First-principles data

Ca3Ag (Pm-3m)
functional: PBEsol
remark: doubtful: the cell and its end members may not have kept one structure
energy of mixing from Ca and Ag in the Fm-3m structure: -28.10 meV/atom